Formula, Space group, Functional, V/N [Å³/atom]
Y₆CoBi₂, "P6̄2m, No. 189", r²SCAN, 28